Cu (111)/cuprite-type Cu₂O (111) stack by r²SCAN+rVV10 -> interface distance d_int 1.67 Å
rhombohedral PdCoO₂ (0001)/monoclinic ZrS₃ (001) stack by r²SCAN+rVV10 -> shortest nearest-neighbor distance across the interface 2.25 Å, interface dipole potential -0.62 eV
film of TiSi2-type RuAl₂ (101) on monoclinic AsS₂ (100) by r²SCAN+rVV10 with HSE06 band edges -> valence band offset of the film with respect to the substrate 1.12 eV, conduction band offset of the film with respect to the substrate -0.34 eV
body-centered tetragonal In (110)/orthorhombic SrSi₆N₈ (100) stack by r²SCAN+rVV10 -> shortest nearest-neighbor distance across the interface 2.18 Å, interface dipole potential -0.42 eV
MoN contact to AlAs (110) by r²SCAN with HSE06 band edges (remark: this method failed a lab check: a barrier's change between two contacts on one III–V crystal; this method failed a lab check: a barrier's change between two nitrides or other such compounds on Si or Ge) -> φ_Bn 0.82 eV, φ_Bp 1.17 eV
tetragonal PdHg (101) deposited on monoclinic As₂Se₃ (010) by r²SCAN+rVV10 with HSE06 band edges (remark: this method failed a lab check: a barrier's change between two metals on one substrate) -> φ_Bn 1.00 eV, φ_Bp 0.96 eV
film of zinc-blende AlSb (110) on trigonal SiO₂ (011̄1) by r²SCAN+rVV10 with HSE06 band edges -> valence band offset of the film with respect to the substrate 3.94 eV, conduction band offset of the film with respect to the substrate -2.37 eV
β-Mo₂N (001)/tetragonal AlInAs₂ (001) [zincblende (100)] stack by r²SCAN+rVV10 (remark: this method failed a lab check: work of separation) -> ideal work of separation 1.92 J m⁻²
orthorhombic Fe₃C (010) deposited on rhombohedral Fe₂O₃ (0001) by r²SCAN+rVV10 with HSE06 band edges (remark: this method failed a lab check: a barrier's change between two metals on one substrate) -> φ_Bn 1.10 eV, φ_Bp 2.34 eV
LaCu₂ contact to GaP (001) by r2SCAN meta-GGA -> specific interface energy γ_i -1.22 J m⁻²
cubic YSe (100)/orthorhombic V₃B₄ (110) stack by r²SCAN+rVV10 -> ideal work of separation 2.33 J m⁻², shortest nearest-neighbor distance across the interface 2.41 Å, ΔΦ (film relative to the substrate) -2.17 eV
Ca₅Ag₃ contact to Si (110) by r²SCAN with HSE06 band edges (remark: this method failed its lab check) -> φ_Bn 0.61 eV, φ_Bp 0.51 eV